{"compound": "Zr₄PdCu₃", "space_group": "Cm, no. 8", "method": "DFT-r2SCAN", "width of the hyperbolic frequency range [eV]": 0.00, "avg. Im ε_inter for λ from 800 to 2500 nm": 53}
{"compound": "Fr₂AuOH", "space_group": "P2₁/m, no. 11", "method": "r2SCAN+rVV10", "electron effective mass me* at 9° from a [m_e]": 0.32, "effective mass of electrons along the crystallographic b axis [m_e]": 0.58, "electron effective mass along a direction 9° from the reciprocal axis c* [m_e]": 1.6}
{"compound": "LaMgCu2Zn", "space_group": "I-4m2", "method": "DFT-r2SCAN", "volume per atom [Å³ per atom]": 19.3}
{"compound": "NbV₃Cr₄", "space_group": "P4/mmm, no. 123", "method": "DFT-r2SCAN", "absolute value of eQV_zz/h at the chromium nucleus [MHz]": 2.52, "frequency of the uppermost Cr NQR line [MHz]": 1.28}
{"compound": "Sr₄AuN₂", "space_group": "Cmcm, no. 63", "method": "r2SCAN+rVV10", "shortest Sr–N bond length [Å]": 2.58, "shortest Sr–Au bond length [Å]": 3.13}
{"compound": "Cu3Co(PO4)4", "space_group": "Pm", "method": "r2SCAN+U", "mass density [g/cm3]": 3.55}
{"compound": "LaHfRh₂", "space_group": "Cmcm, no. 63", "method": "DFT-r2SCAN", "worst-axis resistivity scaling figure of merit ρ0 × λ [×10⁻¹⁶ Ω m²]": 41.7}
{"compound": "La₃NiZn", "space_group": "C2/m, no. 12", "method": "DFT-r2SCAN", "interband ε2 at 3 eV": 10, "interband ε2 at 5 eV": 5.7}